crystal & symmetry & system & theory & remark & highest zone-center phonon [cm-1] \\
\hline
SnAuTeSe & R3m, #160 & - & PET-OMat-S (machine-learned potential) & without LO-TO splitting & 133 \\
A15 Nb3Pt & Pm-3n & at 6 GPa & GGA-PBEsol & without LO-TO splitting & 286 \\
B20 RuGe & P213 & -0.75% biaxial strain in the (001) plane & MACE-MPA-0+D3(BJ) (machine-learned potential) & without LO-TO splitting & 294 \\
Fe4AlLiSe8 & F-43m, #216 & - & SevenNet-l3i5 (machine-learned potential) & without LO-TO splitting & 390 \\
AlGa2As2Sb & Imm2, #44 & - & GGA-PBEsol & without LO-TO splitting & 355 \\
Ge7C & Cm, #8 & - & MACE-MPA-0 (machine-learned potential) & without LO-TO splitting & 459 \\
SnIn2Au9 & P-3m1, #164 & - & PET-OMat-S (machine-learned potential) & without LO-TO splitting & 119 \\
GeSi2 & P3m1 & -1.6% biaxial strain in the (11-20) plane & PET-OMAD-S (machine-learned potential) & without LO-TO splitting & 493 \\